DFT results

Crystal & System & Theory & Remark & Result \\
\hline
amorphous In-Ga-Zn oxide (In:Ga:Zn = 5:1:6) & Ga atom (bonded to 4 O at 1.83 to 1.88 Å), defect-free, quenched sample 2 & HSE06 on r²SCAN geometries & such values missed their lab check; a learned potential made the glass & quadrupole interaction constant C_Q of the ⁷¹Ga nucleus 20.0 MHz \\
amorphous mixed oxide of indium, gallium and zinc in the atomic proportions 1:3:2 & Ga atom (bonded to 4 O; 3.49 Å from the defect) at an O vacancy (charge 0; the missing O was bonded to 1 In, 1 Ga and 2 Zn; nearest metals Ga at 1.4 Å, Zn at 1.4 Å, In at 2.5 Å, Zn at 2.7 Å and Zn at 3.4 Å) & r2SCAN meta-GGA & such values missed their lab check; a learned potential made the glass & quadrupole interaction constant C_Q of the ⁷¹Ga nucleus -12.4 MHz; EFG tensor asymmetry 0.68 \\
amorphous In-Ga-O with In:Ga = 1:1 & Ga atom (bonded to 5 O at 1.84 to 2.10 Å), pristine, quenched model 2 & LAK on r²SCAN geometries & such values missed their lab check; a learned potential made the glass; the sign means little, as η is near 1 & quadrupole interaction constant C_Q of the ⁷¹Ga nucleus -16.2 MHz \\
low-density amorphous structure of InGaZnO4 at 4.75 grams per cubic centimetre & Ga atom (bonded to 4 O; 2.59 Å from the defect) at interstitial H (charge +1; as a hydroxyl; nearest metals Ga at 2.4 Å, Ga at 2.6 Å, Zn at 2.7 Å, Zn at 2.9 Å and In at 3.2 Å) & LAK on r²SCAN geometries & such values missed their lab check; a learned potential made the glass & quadrupole interaction constant C_Q of the ⁷¹Ga nucleus 14.9 MHz \\